Simulation summary

PbSn3O4, freestanding sheet
functional: DFT (PBE)
theoretical lowest direct band-gap energy E_dir: 2.873 eV